Relaxed structures from a DFT study of these cases:
- bulk wurtzite Al0.67Sc0.33N; ordered alloy with zigzag chains of the rarer cation, stress-free
- bulk bcc Mo; stress-free
- a shorted capacitor of wurtzite Al0.67Sc0.33N (0001) between Mo(110) electrodes; 8 cation planes thick, ordered alloy with zigzag chains of the rarer cation, bcc Mo strained to fit the film, abrupt single-domain model

They can include metastable forms, forms that only their symmetry keeps from distorting, and reference structures, such as a clean host or a free molecule. Many lattices were held, and may come from another functional. Learned potentials proposed many of the starting structures, and made any amorphous part.

A periodic stack of film and electrode (48 Al, 48 Mo, 72 N, 24 Sc and 12 Ta atoms), relaxed in r2SCAN+rVV10 with its third lattice vector free:
204
Lattice="5.6364 0 0 -2.8182 14.7152 0 -0.2549 2.0912 31.6926" pbc="T T T"
Al -0.127 3.244 0.001
Al -0.002 6.533 0.031
Al 2.865 8.076 -0.001
N 2.928 1.799 1.82
N 0.071 3.096 1.841
N 3.055 11.637 1.836
N 0.209 12.851 1.81
N 0.117 6.622 1.898
N 2.928 7.955 1.881
N 2.66 4.86 2.08
N -0.08 9.763 2.07
N 2.692 14.726 2.063
Sc 2.031 9.802 2.313
Sc -0.829 14.662 2.282
Sc -0.894 4.881 2.413
Al 4.684 1.665 2.491
Al 1.855 3.192 2.484
Al 1.882 6.542 2.511
Al -0.915 8.088 2.467
Al -0.841 11.455 2.485
Al 1.954 13.02 2.468
N 1.791 3.072 4.35
N -0.987 7.992 4.346
N -0.956 11.563 4.349
N 1.856 12.903 4.338
N 4.62 1.763 4.353
N 1.823 6.65 4.381
N 2.094 9.787 4.491
N -0.742 14.675 4.471
N -0.779 4.872 4.557
Sc 0.006 9.768 4.835
Sc 2.812 14.696 4.836
Sc 2.765 4.859 4.887
Al 2.875 8.106 4.949
Al 2.895 11.456 4.946
Al 0.072 13.015 4.945
Al 2.847 1.634 4.952
Al 0.025 3.192 4.975
Al 0.04 6.554 4.968
N 2.933 1.741 6.832
N 0.116 3.091 6.846
N 0.118 6.656 6.842
N 2.942 8.005 6.832
N 2.952 11.56 6.824
N 0.133 12.912 6.824
N 2.7 4.87 7.03
N -0.095 9.778 7.003
N 2.719 14.688 7.002
Al 4.717 1.642 7.441
Al 1.896 3.187 7.45
Sc -0.844 4.877 7.362
Al 1.899 6.56 7.44
Al -0.914 8.106 7.44
Sc 1.985 9.783 7.364
Al -0.903 11.457 7.423
Al 1.913 13.008 7.427
Sc -0.839 14.679 7.376
N 4.648 1.746 9.323
N 1.83 3.091 9.324
N 1.827 6.657 9.318
N -0.99 8.002 9.321
N -0.988 11.559 9.305
N 1.829 12.907 9.308
N -0.757 4.874 9.51
N 2.056 9.779 9.519
N -0.76 14.685 9.527
Sc 2.79 4.878 9.85
Al 2.871 1.656 9.935
Al 0.053 3.195 9.932
Al 0.051 6.556 9.932
Al 2.868 8.094 9.931
Sc -0.035 9.78 9.856
Al 2.869 11.463 9.918
Al 0.051 12.996 9.922
Sc 2.786 14.681 9.861
N 2.957 1.762 11.81
N 0.142 3.1 11.808
N 0.13 6.652 11.809
N 2.943 7.989 11.806
N 2.939 11.564 11.79
N 0.123 12.897 11.797
N 2.722 4.881 12.001
N -0.12 9.781 12.02
N 2.714 14.679 12.023
Sc 1.987 9.775 12.317
Sc -0.816 14.69 12.319
Al 4.735 1.665 12.416
Al 1.918 3.205 12.428
Sc -0.829 4.876 12.352
Al 1.905 6.553 12.434
Al -0.921 8.083 12.423
Al -0.933 11.472 12.419
Al 1.893 12.987 12.414
N 4.675 1.767 14.284
N 1.857 3.11 14.307
N 1.828 6.651 14.314
N -1 7.973 14.297
N -1.036 11.587 14.293
N 1.795 12.881 14.287
N -0.739 4.874 14.514
N 2.062 9.768 14.455
N -0.732 14.704 14.476
Sc -0.045 9.785 14.748
Sc 2.796 14.67 14.737
Al 2.906 1.666 14.897
Al 0.079 3.194 14.925
Sc 2.812 4.888 14.865
Al 0.055 6.559 14.938
Al 2.864 8.103 14.917
Al 2.828 11.448 14.916
Al 0.027 13.003 14.901
N 3.023 1.759 16.779
N 0.187 3.065 16.804
N 0.136 6.682 16.832
N 2.931 8.011 16.805
N -0.187 9.793 16.834
N 2.852 11.555 16.811
N 0.072 12.899 16.796
N 2.728 14.654 16.854
N 2.73 4.892 17.024
Sc -0.85 14.709 17.269
Al 4.814 1.585 17.393
Al 1.984 3.195 17.431
Sc -0.79 4.863 17.411
Al -0.919 8.147 17.407
Sc 1.872 9.767 17.381
Al -0.991 11.423 17.379
Al 1.857 13.058 17.39
Al 1.92 6.563 17.45
Ta 2.396 4.86 19.895
Ta -1.221 9.769 20.042
Ta 0.544 7.3 20.074
Ta 3.354 7.337 20.062
Ta -0.295 12.239 20.115
Ta 2.551 12.162 20.106
Ta -2.311 14.671 20.092
Ta 1.373 2.435 20.154
Ta 4.177 2.46 20.192
Ta 0.512 14.701 20.2
Ta -0.426 4.862 20.327
Ta 1.583 9.736 20.328
Mo 1.519 6.082 22.427
Mo -0.379 8.528 22.423
Mo 2.466 8.517 22.444
Mo 0.567 10.998 22.447
Mo 3.423 11.001 22.434
Mo -1.337 13.444 22.42
Mo 1.494 13.453 22.424
Mo 2.401 15.895 22.448
Mo 0.545 3.641 22.471
Mo 3.323 3.644 22.45
Mo 4.291 6.1 22.451
Mo -0.433 15.904 22.454
Mo -1.324 9.768 24.636
Mo 1.492 9.757 24.644
Mo -0.385 12.225 24.626
Mo 2.419 12.213 24.639
Mo -2.307 14.675 24.64
Mo 1.493 2.415 24.659
Mo 4.299 2.416 24.664
Mo -0.369 4.858 24.679
Mo 2.44 4.871 24.667
Mo 0.571 7.317 24.665
Mo 3.406 7.323 24.662
Mo 0.531 14.666 24.659
Mo 0.52 10.988 26.844
Mo 3.336 10.997 26.807
Mo -1.405 13.459 26.818
Mo 0.593 3.631 26.922
Mo 3.386 3.632 26.901
Mo 1.563 6.105 26.926
Mo 4.384 6.074 26.922
Mo -0.319 8.546 26.905
Mo 2.502 8.534 26.87
Mo 1.429 13.436 26.921
Mo -0.437 15.876 26.873
Mo 2.405 15.891 26.865
Mo 4.235 2.505 28.982
Mo 3.639 7.259 29.036
Mo 1.621 9.698 29.02
Mo -0.771 12.428 28.951
Mo 1.472 2.202 29.134
Mo -0.157 4.757 29.106
Mo 2.497 4.888 29.147
Mo -1.317 9.957 29.147
Mo 0.513 14.659 29.065
Mo 0.551 7.378 29.155
Mo 2.04 11.982 29.244
Mo -2.501 14.654 29.208
N 4.196 3.945 30.811
N -1.137 13.714 30.795
N 1.333 5.088 30.967
N 1.489 8.733 31.005
N 1.676 15.001 30.965
N -1.241 10.071 31.209
N -1.11 7.012 31.273
N 1.906 11.909 31.452
N -1.048 16.759 31.46
Sc 5.338 2.15 31.575
Sc 2.422 6.928 31.592
Sc -0.204 11.84 31.569
Al -0.144 15.135 31.648
Al 2.491 3.728 31.657
Al 2.709 13.569 31.686

A periodic stack of film and electrode (48 Al, 48 Mo, 72 N, 24 Sc and 12 Ta atoms), relaxed in r2SCAN+rVV10 with its third lattice vector free:
204
Lattice="5.6364 0 0 -2.8182 14.7152 0 0.6241 2.4397 31.6598" pbc="T T T"
Al 2.866 11.474 0.004
N 2.907 1.898 1.845
N 0.128 3.2 1.82
N 0.126 6.806 1.768
N 2.931 8.077 1.752
N 0.104 12.924 1.832
N 2.937 11.583 1.865
N 2.682 14.769 1.944
N 2.689 4.997 2.075
N -0.106 9.845 2.066
Sc -0.864 14.763 2.238
Sc -0.841 4.974 2.335
Al 4.711 1.734 2.393
Sc 1.966 9.85 2.446
Al 1.897 13.088 2.398
Al 1.879 3.304 2.48
Al 1.881 6.67 2.455
Al -0.941 8.189 2.455
Al -0.924 11.522 2.481
N 4.637 1.847 4.283
N 1.813 3.199 4.341
N 1.784 6.783 4.314
N -1.042 8.072 4.316
N -1.002 11.635 4.346
N 1.822 12.992 4.289
N -0.766 14.773 4.444
N -0.767 4.972 4.481
N 2.039 9.871 4.557
Sc 2.775 4.98 4.829
Sc 2.789 14.78 4.803
Al 2.857 1.731 4.898
Al 0.027 3.284 4.924
Al 0.016 6.644 4.943
Sc -0.061 9.858 4.879
Al 2.852 11.568 4.944
Al 0.042 13.106 4.904
Al 2.837 8.187 4.972
N 2.926 1.84 6.783
N 0.099 3.189 6.8
N 0.099 6.746 6.812
N 2.921 8.086 6.832
N 2.927 11.662 6.816
N 0.113 12.999 6.788
N 2.689 4.97 6.978
N -0.132 9.868 7.014
N 2.697 14.781 6.963
Sc 4.772 4.959 7.349
Sc 1.964 9.882 7.349
Sc -0.855 14.779 7.322
Al 4.701 1.737 7.405
Al 1.884 3.283 7.402
Al 1.878 6.639 7.43
Al -0.936 8.184 7.441
Al -0.929 11.566 7.421
Al 1.886 13.111 7.41
N 4.628 1.841 9.284
N 1.81 3.184 9.287
N 1.801 6.74 9.302
N -1.015 8.085 9.309
N -1.004 11.664 9.297
N 1.811 13.006 9.286
N 4.852 4.961 9.492
N 2.041 9.876 9.495
N -0.773 14.781 9.464
Sc 2.763 4.961 9.848
Sc -0.055 9.874 9.83
Sc 2.781 14.782 9.828
Al 2.852 1.739 9.904
Al 0.031 3.278 9.909
Al 0.024 6.642 9.92
Al 2.841 8.184 9.913
Al 2.85 11.568 9.906
Al 0.036 13.11 9.908
N 2.932 1.838 11.784
N 0.11 3.178 11.787
N 0.098 6.743 11.788
N 2.915 8.082 11.784
N 2.929 11.671 11.779
N 0.115 13.013 11.785
N 2.685 4.969 11.998
N -0.134 9.869 11.977
N 2.708 14.782 11.966
Sc 4.784 4.96 12.325
Sc 1.971 9.88 12.292
Al 4.71 1.734 12.408
Al 1.887 3.274 12.405
Al 1.867 6.656 12.414
Al -0.947 8.18 12.401
Al -0.929 11.566 12.388
Al 1.894 13.112 12.405
Sc -0.854 14.783 12.351
N 4.64 1.824 14.285
N 1.816 3.17 14.276
N 1.774 6.767 14.292
N -1.034 8.073 14.275
N -0.997 11.667 14.253
N 1.823 13.016 14.281
N 2.06 9.881 14.422
N 4.864 4.956 14.47
N -0.773 14.786 14.515
Sc -0.037 9.865 14.746
Sc 2.757 4.976 14.777
Al 2.869 1.754 14.918
Al 0.039 3.277 14.893
Al -0.001 6.648 14.923
Al 2.832 8.201 14.89
Al 2.865 11.554 14.866
Al 0.04 13.088 14.899
Sc 2.779 14.776 14.883
N 2.962 11.647 16.732
N 2.977 1.881 16.804
N 0.125 3.166 16.762
N 0.037 6.76 16.822
N 2.891 8.098 16.785
N -0.108 9.854 16.847
N 0.13 12.963 16.767
N 2.621 4.986 16.877
N 2.71 14.762 17.067
Sc 1.961 9.901 17.328
Al 1.896 3.317 17.395
Sc 4.72 4.933 17.352
Al 1.832 6.641 17.379
Al -0.967 8.263 17.412
Al -0.892 11.486 17.385
Al 1.911 13.057 17.413
Sc -0.793 14.77 17.353
Al 4.753 1.746 17.45
Mo 2.595 14.721 19.672
Mo 1.804 4.967 19.826
Mo 3.54 2.477 19.934
Mo 0.73 2.576 19.909
Mo 2.732 7.492 19.947
Mo -0.095 7.323 19.951
Mo 0.699 9.907 20.002
Mo 3.619 9.914 20.047
Mo 1.656 12.305 20.047
Mo 4.554 4.934 20.122
Mo -1.168 12.365 20.05
Mo -0.211 14.74 20.106
Mo 2.619 3.723 22.107
Mo 5.49 3.731 22.117
Mo 0.815 6.209 22.136
Mo 3.579 6.208 22.145
Mo -1.183 15.968 22.099
Mo 1.711 15.994 22.097
Mo 1.718 8.647 22.155
Mo 4.551 8.642 22.188
Mo -0.174 11.081 22.221
Mo 2.635 11.075 22.217
Mo 0.77 13.542 22.184
Mo 3.536 13.525 22.184
Mo 0.757 2.502 24.32
Mo 3.568 2.496 24.302
Mo 4.524 4.973 24.342
Mo 1.714 4.964 24.361
Mo -0.156 7.417 24.398
Mo 2.66 7.414 24.409
Mo 0.775 9.855 24.444
Mo 3.591 9.858 24.44
Mo -1.115 12.313 24.442
Mo 1.695 12.301 24.435
Mo -0.194 14.753 24.358
Mo 2.615 14.751 24.38
Mo 2.683 3.746 26.535
Mo 5.412 3.766 26.452
Mo -1.126 15.978 26.489
Mo 1.608 15.982 26.534
Mo 0.767 6.18 26.6
Mo 3.604 6.166 26.619
Mo 0.742 13.545 26.642
Mo 3.577 13.541 26.628
Mo 1.712 8.621 26.664
Mo 4.541 8.629 26.66
Mo -0.161 11.098 26.686
Mo 2.681 11.097 26.682
Ta 0.642 2.524 28.437
Ta 1.769 4.921 28.842
Ta 2.618 7.375 28.896
Ta 3.658 9.776 28.932
Ta 1.829 12.368 28.886
Ta -0.322 14.752 28.934
Ta 0.822 9.902 28.995
Ta 2.462 14.95 29.026
Ta 4.666 4.829 29.096
Ta -0.211 7.371 29.073
Ta 3.316 2.491 29.199
Ta -1.095 12.297 29.165
N 2.32 9.227 30.728
N -0.519 10.499 30.744
N 2.406 5.726 30.873
N -0.407 13.979 30.955
N 5.174 4.409 31.055
N 2.682 12.306 31.068
N 2.471 15.32 31.088
N 2.809 2.488 31.318
Sc 6.227 2.507 31.311
N -0.166 7.434 31.289
Al 0.652 5.791 31.605
Sc 3.411 7.46 31.583
Al 0.599 9.079 31.585
Al 3.391 10.646 31.559
Sc 0.616 12.25 31.576
Al 0.693 15.455 31.623
Al 3.417 4.253 31.651
